compound & space group & theory & remark & energy of mixing from HfSe2 and HfTe2 in the P-3m1 structure [meV/atom] \\
\hline
ordered HfTe$_{0.5}$Se$_{1.5}$ & P3m1, #156 & PBE+D3(BJ) & doubtful: the cell and its end members may not have kept one structure & 5.741 \\